rhombohedral Co4Mn3 (space group R-3m, No. 166) / PBEsol (remark: doubtful: it includes the strain energy of another functional's geometry) / enthalpy of formation 0.05 eV per atom
orthorhombic Al4AgNiCo2 (space group Pmmm, No. 47), -1% [100] uniaxial strain / PBEsol / average volume per atom 12.5 Å^3/atom
tetragonal Y2Sc3N5 (space group I4/mmm, No. 139) / MACE-MPA-0 (machine-learned potential) / Voigt–Reuss–Hill shear modulus 142.4 GPa / Hill-averaged Young's modulus 338.5 GPa / C11 380.2 GPa / C12 75.84 GPa / C13 92.70 GPa / C33 349.4 GPa
tetragonal V4NbSi3 (space group I4/mcm, No. 140) / r2SCAN / mass density 5.819 g/cm^3 / average nearest-neighbour interatomic distance 2.453 Å / lattice parameter along the a axis 9.497 Å / unit-cell parameter c 4.820 Å / mean Nb-site bond distance (CN = 6) 2.557 Å
GeZrTi2O8 (space group Cmm2) / SevenNet-0 (machine-learned potential) / enthalpy of formation -2.73 eV per atom
GdBa2SbO6 double perovskite / PBE0 / magnetic moment 0.70 μB/atom
tetragonal Al2Pt (space group I4/mmm, No. 139) / EAM (force field) / frequency of the lowest Γ-point optical mode (negative values denote imaginary frequencies) 164.7 cm⁻¹
tetragonal Ti2PbSrO6 (space group P4mm, No. 99) / r2SCAN (remark: without LO-TO splitting) / ω_max(Γ) 776 cm⁻¹
SbSi2TaO8 (space group I-4m2) / MACE-MPA-0 (machine-learned potential) (remark: without LO-TO splitting) / ω_max(Γ) 962 cm⁻¹
rhombohedral Al2PAs (space group R3m, No. 160), -1.2% equibiaxial strain in (0001) / r2SCAN / elastic strain energy 3.822 meV per atom / mean in-plane normal stress in the tension-positive convention -2.329 GPa
tetragonal Ga2S2Te (space group I41md, No. 109), under an applied pressure of 2 GPa / PET-OMat-S+D3(BJ) (machine-learned potential) (remark: without LO-TO splitting) / ω_max(Γ) 397 cm⁻¹
CdSeO3 (space group Pnma), +0.8% biaxial strain in the (010) plane / PBEsol / longest Se–neighbour distance in the first coordination sphere 1.740 Å / strain along the (010) plane normal -0.987 %
cubic PdSi (space group P213, No. 198) / PW91 / enthalpy of formation -0.34 eV per atom [experiment: PdSi (Pnma): formation enthalpy -54 kJ/mol, or -0.28 eV/atom]
monoclinic SnSi3O8 (space group C2/m, No. 12), (100) in-plane biaxial strain of +1%, no out-of-plane cell relaxation / WC / hole effective mass (harmonic mean over directions) 1.365 m₀ / elastic strain energy 3.563 meV per atom / mean in-plane normal stress in the tension-positive convention 6.242 GPa
monoclinic Al2In5N7 (space group C2, No. 5) / GFN1-xTB (tight binding) / Voigt–Reuss–Hill shear modulus 35.13 GPa / Hill-averaged Young's modulus 92.12 GPa
orthorhombic PtRuPd2Si8 (space group Pmm2, No. 25), cell parameters taken from Co2RuPtSi8 / revPBE / density of states within about 0.4 eV of the Fermi energy 0.185 states/eV per atom